Relaxed structures from a DFT study of Cu on In's site at the In core of the Lomer edge dislocation in InP (F-43m)

They can include metastable forms and reference structures, such as a clean host or a free molecule. Learned potentials proposed many of the starting structures, and made any amorphous part.

The defect in the dipole's cell (CuIn279P280, charge +1, net moment 1 μB), relaxed in r2SCAN:
560
Lattice="20.6708 -20.9767 -2.0937 20.6722 20.9767 2.0832 0 0 16.707" pbc="T T T"
In 20.698 -18.762 -0.005
P 22.856 -17.259 -0.006
P 18.725 -17.207 -0.005
In 21.261 -12.777 -0.008
In 25.401 -12.819 -0.015
In 17.206 -12.646 -0.004
In 13.129 -12.448 -0.004
P 27.553 -11.353 -0.009
P 23.351 -11.273 -0.011
P 19.281 -11.202 -0.007
P 11.02 -11.094 -0.004
P 15.229 -11.096 -0.003
In 8.936 -6.923 0.002
In 13.074 -6.906 -0.011
In 17.19 -6.835 -0.004
In 21.203 -6.746 -0.005
In 25.357 -6.74 -0.007
In 29.581 -6.653 -0.008
In 33.802 -6.651 -0.009
P 10.996 -5.52 -0.009
P 6.94 -5.415 -0.012
P 15.104 -5.436 0.007
P 19.124 -5.229 -0.004
P 23.236 -5.227 -0.006
P 27.413 -5.176 -0.007
P 35.969 -5.174 -0.009
P 31.691 -5.06 -0.008
In 9.62 -1.223 0.02
In 5.701 -0.851 0.002
In 1.559 -0.767 0
In 16.326 -0.84 0.008
In 20.48 -0.764 -0.002
In 24.687 -0.734 -0.006
In 38.697 -0.734 -0.01
In 28.967 -0.646 -0.007
In 34.417 -0.646 -0.009
In 12.352 -1.146 0.068
P 20.225 -20.207 2.083
In 23.119 -15.785 2.082
In 18.998 -15.741 2.084
P 25.278 -14.317 2.082
P 21.107 -14.249 2.082
P 17.114 -14.076 2.086
In 19.295 -9.757 2.083
In 23.368 -9.772 2.082
In 27.547 -9.803 2.081
In 11.019 -9.692 2.084
In 15.21 -9.687 2.081
P 8.918 -8.325 2.088
P 13.112 -8.312 2.078
P 17.269 -8.253 2.084
P 25.45 -8.261 2.081
P 21.317 -8.227 2.082
P 29.618 -8.209 2.081
In 11.016 -4.124 2.091
In 7.051 -4.017 2.089
In 14.984 -4.008 2.091
In 18.904 -3.766 2.085
In 23.019 -3.741 2.083
In 27.263 -3.663 2.081
In 36.121 -3.662 2.079
In 31.692 -3.51 2.08
P 9.064 -2.582 2.097
P 12.968 -2.577 2.088
P 5.245 -2.281 2.091
P 16.793 -2.277 2.088
P 20.883 -2.22 2.084
P 25.046 -2.206 2.082
P 38.336 -2.206 2.079
P 29.363 -2.115 2.081
P 34.02 -2.115 2.079
In 8.503 2.012 2.092
In 13.54 2.027 2.096
In 4.206 2.181 2.089
In 17.835 2.189 2.087
In 22.014 2.217 2.084
In 26.104 2.253 2.082
In 37.281 2.252 2.079
In 29.916 2.761 2.081
In 33.468 2.761 2.08
P 11.023 3.211 2.087
P 6.457 3.608 2.086
P 15.587 3.619 2.086
P 19.857 3.722 2.084
P 23.987 3.769 2.083
P 27.809 4.074 2.081
P 35.575 4.074 2.08
P 31.692 4.475 2.081
In 8.943 8.008 2.084
In 13.1 8.015 2.085
In 17.318 8.176 2.082
In 21.455 8.209 2.082
In 25.505 8.331 2.081
In 29.582 8.53 2.081
P 11.02 9.606 2.084
P 15.161 9.631 2.084
P 19.367 9.715 2.082
P 23.435 9.782 2.079
P 27.481 9.879 2.082
In 17.357 14.242 2.084
In 21.51 14.236 2.083
In 25.529 14.159 2.072
P 23.585 15.75 2.083
P 19.476 15.753 2.083
In 20.698 -18.762 4.171
P 22.856 -17.259 4.171
P 18.725 -17.208 4.172
In 21.26 -12.776 4.173
In 25.401 -12.818 4.178
In 17.201 -12.64 4.173
In 13.13 -12.446 4.174
P 27.553 -11.353 4.171
P 23.351 -11.273 4.174
P 19.281 -11.201 4.173
P 11.021 -11.092 4.174
P 15.225 -11.087 4.173
In 8.944 -6.917 4.175
In 13.091 -6.917 4.173
In 17.19 -6.831 4.172
In 21.206 -6.747 4.17
In 25.359 -6.74 4.17
In 29.581 -6.653 4.169
In 33.801 -6.651 4.168
P 11.018 -5.538 4.174
P 6.927 -5.436 4.174
P 15.108 -5.433 4.173
P 19.129 -5.231 4.171
P 23.238 -5.228 4.171
P 27.414 -5.176 4.169
P 35.968 -5.175 4.168
P 31.691 -5.061 4.168
In 9.651 -1.214 4.174
In 12.389 -1.22 4.174
In 1.56 -0.767 4.176
In 5.715 -0.846 4.175
In 16.323 -0.836 4.172
In 20.48 -0.765 4.171
In 24.688 -0.734 4.17
In 38.696 -0.734 4.167
In 28.968 -0.646 4.169
In 34.417 -0.646 4.168
P 7.929 0.617 4.175
P 14.107 0.619 4.173
P 3.747 0.737 4.176
P 18.294 0.741 4.172
P 22.486 0.77 4.171
P 26.7 0.83 4.17
P 36.684 0.831 4.167
P 30.575 1.379 4.169
P 32.809 1.379 4.169
In 11.022 4.811 4.174
In 6.653 5.104 4.175
In 15.392 5.115 4.173
In 19.595 5.199 4.172
In 23.713 5.236 4.171
In 27.696 5.509 4.17
In 35.688 5.509 4.168
In 31.692 5.829 4.169
P 8.919 6.443 4.174
P 13.123 6.447 4.173
P 17.437 6.669 4.172
P 21.607 6.733 4.171
P 25.597 6.899 4.17
P 29.588 7.139 4.17
P 33.797 7.139 4.168
In 11.02 11.169 4.174
In 15.166 11.182 4.173
In 19.349 11.217 4.172
In 23.421 11.229 4.167
In 27.491 11.283 4.17
P 17.262 12.722 4.172
P 25.446 12.734 4.162
P 13.091 12.77 4.173
P 21.399 12.757 4.171
In 19.694 17.238 4.172
In 23.808 17.21 4.173
P 21.828 18.757 4.172
In 13.539 2.027 6.25
P 20.225 -20.207 6.26
In 23.126 -15.79 6.263
In 19.002 -15.742 6.26
P 21.113 -14.253 6.262
P 25.295 -14.335 6.268
P 17.116 -14.078 6.26
In 19.294 -9.756 6.261
In 23.365 -9.766 6.26
In 27.548 -9.801 6.259
In 11.018 -9.692 6.263
In 15.21 -9.687 6.265
P 8.918 -8.324 6.261
P 13.112 -8.311 6.269
P 17.267 -8.252 6.261
P 25.451 -8.259 6.259
P 21.314 -8.223 6.26
P 29.619 -8.207 6.258
In 11.016 -4.124 6.257
In 7.051 -4.017 6.26
In 14.984 -4.008 6.254
In 18.904 -3.766 6.258
In 23.019 -3.741 6.258
In 27.263 -3.663 6.257
In 36.121 -3.662 6.256
In 31.692 -3.509 6.257
P 9.064 -2.581 6.25
P 12.968 -2.577 6.261
P 5.245 -2.281 6.26
P 16.793 -2.277 6.257
P 20.883 -2.22 6.259
P 25.046 -2.206 6.259
P 38.336 -2.206 6.255
P 29.363 -2.115 6.258
P 34.02 -2.114 6.256
In 8.502 2.012 6.258
In 4.206 2.181 6.263
In 17.835 2.19 6.257
In 22.014 2.217 6.258
In 26.104 2.253 6.259
In 37.281 2.252 6.255
In 29.916 2.761 6.257
In 33.468 2.761 6.257
P 11.022 3.211 6.261
P 6.457 3.608 6.264
P 15.587 3.619 6.26
P 19.857 3.723 6.26
P 23.987 3.77 6.259
P 27.809 4.074 6.258
P 35.575 4.074 6.256
P 31.692 4.475 6.257
In 8.943 8.008 6.265
In 13.1 8.015 6.262
In 17.318 8.176 6.262
In 21.457 8.21 6.26
In 25.505 8.332 6.258
In 29.582 8.532 6.258
P 11.02 9.606 6.263
P 15.161 9.631 6.262
P 19.368 9.715 6.262
P 23.436 9.785 6.259
P 27.481 9.882 6.258
In 25.519 14.144 6.258
In 17.355 14.241 6.261
In 21.507 14.235 6.26
P 23.583 15.747 6.259
P 19.474 15.752 6.26
In 20.705 -18.764 8.348
P 18.731 -17.21 8.349
In 21.262 -12.776 8.349
In 25.401 -12.815 8.349
In 17.206 -12.646 8.349
P 27.555 -11.353 8.347
P 23.351 -11.271 8.348
P 15.229 -11.096 8.349
In 8.936 -6.923 8.347
In 17.189 -6.834 8.349
In 21.202 -6.744 8.348
In 25.357 -6.738 8.347
In 29.581 -6.651 8.346
In 33.803 -6.65 8.345
P 15.103 -5.436 8.339
P 19.123 -5.228 8.348
P 23.235 -5.226 8.347
P 27.413 -5.176 8.346
P 35.969 -5.174 8.345
P 31.691 -5.06 8.345
In 9.62 -1.222 8.328
In 12.352 -1.146 8.28
In 5.7 -0.85 8.349
In 16.326 -0.84 8.337
In 20.48 -0.764 8.345
In 24.687 -0.734 8.346
In 38.697 -0.734 8.343
In 28.967 -0.646 8.346
In 34.417 -0.646 8.345
P 7.912 0.616 8.341
P 14.119 0.632 8.342
P 18.292 0.742 8.347
P 22.485 0.771 8.347
P 26.699 0.83 8.347
P 36.684 0.831 8.344
P 30.576 1.379 8.345
P 32.809 1.379 8.345
In 11.023 4.811 8.347
In 19.594 5.2 8.347
In 23.713 5.236 8.347
In 27.696 5.509 8.346
In 35.69 5.508 8.345
In 31.693 5.829 8.345
P 21.607 6.733 8.348
P 25.597 6.898 8.347
P 29.588 7.139 8.345
P 33.798 7.139 8.345
In 19.35 11.218 8.35
In 27.491 11.283 8.347
P 21.399 12.758 8.349
In 19.694 17.238 8.348
In 23.808 17.21 8.346
P 21.828 18.757 8.347
P 22.868 -17.268 8.35
In 13.129 -12.448 8.351
P 19.281 -11.201 8.35
P 11.02 -11.094 8.351
In 13.073 -6.905 8.358
P 10.996 -5.519 8.357
P 6.94 -5.414 8.361
In 1.559 -0.767 8.353
P 3.742 0.74 8.351
In 6.669 5.071 8.37
In 15.387 5.108 8.351
P 8.92 6.438 8.354
P 13.123 6.447 8.35
P 17.433 6.665 8.351
In 11.021 11.171 8.351
In 15.166 11.182 8.35
In 23.421 11.229 8.351
P 17.262 12.722 8.35
P 25.446 12.734 8.355
P 13.092 12.771 8.351
P 12.927 -2.621 10.331
P 20.246 -20.212 10.436
In 23.126 -15.79 10.436
In 19.003 -15.743 10.437
P 21.113 -14.253 10.436
P 25.291 -14.33 10.435
P 17.117 -14.079 10.438
In 19.294 -9.755 10.438
In 23.365 -9.766 10.436
In 27.548 -9.8 10.435
In 11.014 -9.694 10.441
In 15.215 -9.695 10.436
P 8.915 -8.325 10.438
P 13.115 -8.322 10.436
P 17.266 -8.25 10.439
P 25.45 -8.259 10.435
P 21.314 -8.223 10.437
P 29.619 -8.207 10.434
In 7.096 -3.966 10.431
In 14.998 -4.032 10.425
In 18.898 -3.766 10.435
In 23.015 -3.741 10.435
In 27.261 -3.662 10.435
In 36.124 -3.661 10.433
In 31.693 -3.509 10.434
P 5.248 -2.275 10.442
P 16.779 -2.272 10.434
P 20.876 -2.219 10.434
P 25.043 -2.206 10.435
P 38.341 -2.205 10.432
P 29.362 -2.115 10.434
P 34.022 -2.114 10.433
In 13.503 2.034 10.406
In 4.22 2.172 10.444
In 17.827 2.195 10.426
In 22.011 2.217 10.435
In 26.103 2.253 10.435
In 37.285 2.252 10.432
In 29.917 2.761 10.434
In 33.47 2.761 10.433
P 11.022 3.209 10.434
P 15.57 3.607 10.442
P 19.853 3.723 10.436
P 23.985 3.769 10.436
P 27.809 4.074 10.434
P 35.578 4.073 10.433
P 31.693 4.475 10.433
In 8.946 8.008 10.441
In 13.099 8.015 10.438
In 17.318 8.176 10.438
In 21.455 8.209 10.438
In 25.505 8.331 10.435
In 29.582 8.53 10.434
P 11.02 9.607 10.439
P 15.16 9.631 10.439
P 19.367 9.715 10.438
P 23.435 9.782 10.439
P 27.481 9.879 10.434
In 17.357 14.242 10.438
In 21.511 14.236 10.437
In 25.53 14.159 10.445
P 19.476 15.753 10.438
P 23.585 15.75 10.435
In 10.952 -4.145 10.468
P 9.098 -2.472 10.491
In 8.533 1.915 10.468
P 6.496 3.556 10.463
In 20.706 -18.765 12.525
P 22.868 -17.268 12.521
P 18.731 -17.21 12.524
In 21.262 -12.777 12.524
In 25.401 -12.815 12.521
In 17.205 -12.646 12.526
In 13.13 -12.449 12.527
P 27.554 -11.353 12.522
P 23.351 -11.271 12.523
P 19.281 -11.203 12.525
P 11.02 -11.096 12.527
P 15.228 -11.095 12.526
In 8.913 -6.927 12.528
In 13.093 -6.93 12.527
In 17.187 -6.829 12.526
In 21.201 -6.744 12.525
In 25.357 -6.738 12.523
In 29.581 -6.652 12.523
In 33.803 -6.65 12.522
P 11.005 -5.56 12.527
P 6.944 -5.387 12.528
P 15.097 -5.425 12.527
P 19.122 -5.226 12.525
P 23.234 -5.226 12.524
P 27.412 -5.175 12.523
P 35.97 -5.174 12.521
P 31.691 -5.06 12.522
Cu 9.057 -1.64 12.529
In 12.842 -1.514 12.528
In 5.776 -0.855 12.529
In 1.587 -0.77 12.53
In 16.365 -0.831 12.526
In 20.484 -0.769 12.525
In 24.686 -0.735 12.524
In 38.708 -0.734 12.52
In 28.968 -0.646 12.523
In 34.421 -0.645 12.521
P 8.131 0.403 12.528
P 14.061 0.646 12.527
P 3.792 0.72 12.529
P 18.301 0.762 12.525
P 22.483 0.772 12.524
P 26.698 0.83 12.524
P 36.693 0.829 12.52
P 30.577 1.378 12.522
P 32.811 1.379 12.522
In 11.028 4.806 12.527
In 6.665 5.083 12.528
In 15.386 5.111 12.526
In 19.591 5.198 12.525
In 23.712 5.235 12.524
In 27.695 5.508 12.523
In 35.691 5.507 12.521
In 31.693 5.827 12.522
P 8.924 6.436 12.528
P 13.122 6.447 12.527
P 17.432 6.665 12.526
P 21.605 6.73 12.525
P 25.597 6.897 12.523
P 29.588 7.137 12.522
P 33.798 7.137 12.522
In 11.021 11.171 12.528
In 15.166 11.182 12.527
In 19.351 11.218 12.526
In 23.423 11.232 12.527
In 27.49 11.281 12.522
P 17.263 12.722 12.526
P 25.449 12.737 12.531
P 13.092 12.772 12.527
P 21.4 12.759 12.525
In 19.7 17.239 12.526
In 23.818 17.21 12.524
P 21.837 18.757 12.525
P 20.225 -20.207 14.614
In 23.126 -15.791 14.609
In 19.002 -15.744 14.613
P 21.113 -14.254 14.611
P 25.295 -14.336 14.601
P 17.117 -14.08 14.614
In 19.294 -9.755 14.612
In 23.365 -9.766 14.611
In 27.548 -9.801 14.61
In 11.014 -9.694 14.614
In 15.215 -9.695 14.616
P 8.915 -8.324 14.618
P 13.115 -8.322 14.617
P 17.266 -8.251 14.612
P 25.45 -8.259 14.611
P 21.313 -8.223 14.612
P 29.619 -8.207 14.611
In 10.953 -4.146 14.588
In 7.096 -3.966 14.626
In 14.999 -4.032 14.628
In 18.899 -3.767 14.615
In 23.016 -3.741 14.613
In 27.261 -3.663 14.612
In 36.124 -3.661 14.609
In 31.693 -3.509 14.611
P 9.099 -2.474 14.566
P 5.249 -2.276 14.616
P 16.78 -2.273 14.618
P 20.876 -2.219 14.616
P 25.043 -2.206 14.613
P 38.341 -2.205 14.608
P 29.362 -2.115 14.611
P 34.022 -2.114 14.61
In 8.532 1.914 14.588
In 13.503 2.034 14.647
In 4.22 2.171 14.615
In 17.827 2.195 14.625
In 22.011 2.217 14.615
In 26.103 2.253 14.613
In 37.285 2.251 14.609
In 29.917 2.761 14.61
In 33.47 2.76 14.611
P 11.022 3.209 14.621
P 6.496 3.555 14.594
P 15.57 3.607 14.611
P 19.853 3.722 14.614
P 23.985 3.769 14.613
P 27.809 4.073 14.611
P 35.578 4.073 14.61
P 31.693 4.474 14.611
In 8.946 8.008 14.615
In 13.099 8.015 14.616
In 17.318 8.176 14.614
In 21.455 8.208 14.613
In 25.506 8.331 14.612
In 29.581 8.528 14.611
P 11.02 9.607 14.616
P 15.16 9.631 14.615
P 19.367 9.715 14.614
P 23.434 9.78 14.612
P 27.482 9.88 14.612
In 17.358 14.243 14.615
In 21.513 14.237 14.613
In 25.543 14.173 14.612
P 19.478 15.753 14.614
P 23.588 15.751 14.613
P 12.927 -2.621 14.725
P 7.913 0.616 16.716
P 14.119 0.632 16.712
P 3.742 0.74 16.708
P 18.292 0.742 16.704
P 22.485 0.771 16.702
P 26.699 0.83 16.701
P 36.685 0.831 16.697
P 30.576 1.379 16.699
P 32.809 1.379 16.699
In 11.023 4.811 16.708
In 6.669 5.071 16.686
In 15.387 5.108 16.702
In 19.593 5.199 16.703
In 23.713 5.235 16.701
In 27.696 5.508 16.7
In 35.691 5.507 16.698
In 31.693 5.827 16.699
P 8.92 6.438 16.701
P 13.123 6.446 16.704
P 17.432 6.664 16.701
P 21.606 6.731 16.701
P 25.597 6.898 16.7
P 29.588 7.138 16.7
P 33.798 7.137 16.698
In 11.021 11.171 16.704
In 15.166 11.182 16.703
In 19.351 11.218 16.702
In 23.423 11.232 16.698
In 27.49 11.281 16.701
P 17.263 12.722 16.703
P 25.449 12.737 16.693
P 13.092 12.771 16.704
P 21.4 12.759 16.701
In 19.7 17.239 16.702
In 23.818 17.21 16.702
P 21.837 18.757 16.701
